DFT results

DFT-r2SCAN run on tetragonal ZrSiTe (P4/nmm), using the ZrGeTe cell parameters finished: near-Fermi-level density of states (DOS, window half-width ≈ 0.2 eV) = 0.205 states/eV per atom
MS2 run on SrCu4As2 (R-3m), -3% biaxial strain in the (0001) plane, other dimensions held finished: near-Fermi-level density of states (DOS, window half-width ≈ 0.2 eV) = 0.275 states/eV per atom
DFT-PBEsol run on trigonal Ti2Co2NiSi4 (P3m1), +1.5% biaxial strain parallel to (11-20) finished: near-Fermi-level density of states (DOS, window half-width ≈ 0.2 eV) = 0.506 states/eV per atom, energy difference ΔE with respect to the unstrained lattice = 4.385 meV/atom, half-trace of the in-plane stress tensor (compression negative) = 3.468 GPa
DFT-r2SCAN run on orthorhombic TaVCN (Pmm2), under uniaxial strain of -1.5% in the [100] direction finished: near-Fermi-level density of states (DOS, window half-width ≈ 0.2 eV) = 0.635 states/eV per atom, energy difference ΔE with respect to the unstrained lattice = 5.626 meV/atom, axial stress under uniaxial loading (tensile positive) = -12.04 GPa
DFT-r2SCAN run on β-MoGe2 (I4/mmm), +2.4% [100]/[001] shear strain finished: near-Fermi-level density of states (DOS, window half-width ≈ 0.2 eV) = 0.162 states/eV per atom, mean Fermi velocity ⟨vF⟩ = 4.196 10⁵ m/s, energy difference ΔE with respect to the unstrained lattice = 4.341 meV/atom, shear stress τ = 3.851 GPa
DFT-PBE run on TiVO4, 2D sheet finished: near-Fermi-level density of states (DOS, window half-width ≈ 0.2 eV) = 0.590 states/eV per atom, DOS spin polarization near EF = 100 %, largest atomic spin magnetic moment = 0.967 μ_B
optB88-vdW run on monoclinic Rh2NiCu (Cm), uniaxial ε_[100] = +1.5%, ε⊥ = 0 finished: near-Fermi-level density of states (DOS, window half-width ≈ 0.2 eV) = 1.453 states/eV per atom, mean Fermi velocity ⟨vF⟩ = 2.117 10⁵ m/s
DFT-PBEsol run on damiaoite (PtIn2), -1% biaxial strain parallel to (001) finished: near-Fermi-level density of states (DOS, window half-width ≈ 0.2 eV) = 0.378 states/eV per atom, mean Fermi velocity ⟨vF⟩ = 11.38 10⁵ m/s, energy difference ΔE with respect to the unstrained lattice = 1.649 meV/atom, half-trace of the in-plane stress tensor (compression negative) = -1.252 GPa
rVV10 run on Nb2GaC MAX phase finished: near-Fermi-level density of states (DOS, window half-width ≈ 0.2 eV) = 0.454 states/eV per atom
DFT-PBE run on orthorhombic NbTi2VSi4 (Pmmm) finished: near-Fermi-level density of states (DOS, window half-width ≈ 0.2 eV) = 0.555 states/eV per atom
DFT-PBEsol run on shandite-type Ni3Sn2S2 (R-3m), at 15 GPa finished: near-Fermi-level density of states (DOS, window half-width ≈ 0.2 eV) = 0.449 states/eV per atom
DFT-r2SCAN run on tetragonal WCo3PtPd3 (P-4m2) finished: near-Fermi-level density of states (DOS, window half-width ≈ 0.2 eV) = 0.670 states/eV per atom, DOS spin polarization near EF = -44.16 %, largest atomic spin magnetic moment = 1.612 μ_B
DFT (LDA) run on orthorhombic ordered SnCdSe1.5Te0.5 (Pmmm), (001) in-plane biaxial strain of +2.25%, no out-of-plane cell relaxation finished: near-Fermi-level density of states (DOS, window half-width ≈ 0.2 eV) = 0.200 states/eV per atom
TPSS run on Os (P63/mmc) finished: near-Fermi-level density of states (DOS, window half-width ≈ 0.2 eV) = 0.595 states/eV per atom, mean Fermi velocity ⟨vF⟩ = 7.889 10⁵ m/s
MS2 run on Ge-II finished: near-Fermi-level density of states (DOS, window half-width ≈ 0.2 eV) = 0.381 states/eV per atom, mean Fermi velocity ⟨vF⟩ = 13.86 10⁵ m/s
DFT-r2SCAN run on rhombohedral ordered Ge0.75Sn0.25 (R3m) (remark: doubtful) finished: near-Fermi-level density of states (DOS, window half-width ≈ 0.2 eV) = 0.036 states/eV per atom
DFT-PBEsol run on trigonal Ba2TiVS6 (P-3m1) (remark: doubtful) finished: near-Fermi-level density of states (DOS, window half-width ≈ 0.2 eV) = 0.319 states/eV per atom, DOS spin polarization near EF = 38.75 %, largest atomic spin magnetic moment = 0.235 μ_B
DFT-PBE run on Nb (Fm-3m) finished: near-Fermi-level density of states (DOS, window half-width ≈ 0.2 eV) = 1.530 states/eV per atom, mean Fermi velocity ⟨vF⟩ = 4.906 10⁵ m/s
PBE+D3(BJ) run on trigonal VAsCl (P3m1) finished: near-Fermi-level density of states (DOS, window half-width ≈ 0.2 eV) = 0.708 states/eV per atom, DOS spin polarization near EF = -12.47 %, largest atomic spin magnetic moment = 0.482 μ_B
WC run on PtCo3Sn2Si2 (Pm) finished: near-Fermi-level density of states (DOS, window half-width ≈ 0.2 eV) = 0.576 states/eV per atom
WC+SOC run on TaS2, 2D sheet, both in-plane lattice constants changed by +1.2% finished: near-Fermi-level density of states (DOS, window half-width ≈ 0.2 eV) = 0.713 states/eV per atom
WC run on B2 ZnRh finished: near-Fermi-level density of states (DOS, window half-width ≈ 0.2 eV) = 0.775 states/eV per atom, mean Fermi velocity ⟨vF⟩ = 4.752 10⁵ m/s
DFT-PBEsol run on WAl (Cmmm) finished: near-Fermi-level density of states (DOS, window half-width ≈ 0.2 eV) = 0.489 states/eV per atom, mean Fermi velocity ⟨vF⟩ = 6.806 10⁵ m/s
DFT-PBE run on trigonal Cr2Si (P-3m1), -2.4% biaxial strain parallel to (11-20) (remark: doubtful) finished: near-Fermi-level density of states (DOS, window half-width ≈ 0.2 eV) = 0.855 states/eV per atom, DOS spin polarization near EF = -21.85 %, largest atomic spin magnetic moment = 1.316 μ_B, energy difference ΔE with respect to the unstrained lattice = 15.00 meV/atom, half-trace of the in-plane stress tensor (compression negative) = -8.592 GPa